DFT results

rhombohedral ordered Mg₀.₅Zn₁.₅GeO₄ in No. 166 was studied in HSE (remark: doubtful: it includes the strain energy of another functional's geometry), where its energy of mixing from Mg2GeO4 and Zn2GeO4 in the Fd-3m structure equals -2.391 meV/atom.